r2SCAN run on Sr2Ag5Zn5 (space group Pmmm, #47) finished: density = 7.24 g/cm³, energy above competing phases = 17 meV/atom, cohesive energy = 2.32 eV/atom, states at Fermi level = 0.39 per eV per atom
r2SCAN run on Pd3Au2Hg2Cd4 (space group I4/mmm) finished: density = 12.88 g/cm³, energy above competing phases = 38 meV/atom, cohesive energy = 2.48 eV/atom, states at Fermi level = 0.31 per eV per atom